Calculated properties

HSE06 on r²SCAN geometries gives an O atom (bonded to 1 In, 1 Ga and 2 Zn; 2.78 Å from the defect) at an O vacancy (charge 0; the missing O was bonded to 1 In and 2 Ga; nearest metals Ga at 1.7 Å, In at 2.0 Å, Ga at 2.1 Å, Ga at 3.0 Å and Zn at 3.3 Å) in amorphous InGaZnO4 (cooled at 270 K/ps) (remark: such values missed their lab check; a learned potential made the glass) a ¹⁷O quadrupolar coupling constant C_Q of 2.09 MHz.